DFT results

When Mg2HgS3 in Cmc21 is calculated with at 0 K, r2SCAN, the maximum clamped Pockels coefficient r^S is 5.09 pm/V, the clamped (n³r)_max is 54.8 pm/V and the maximum ratio of clamped n³r to the dielectric constant in the field direction is 5.42 pm/V.